Computed values

BaPbW2O6 [Fm-3m, No. 225]; MS0 (remark: doubtful: the cell and its end members may not have kept one structure); energy of mixing from BaWO3 and PbWO3 in the Pm-3m structure 1.192 meV/atom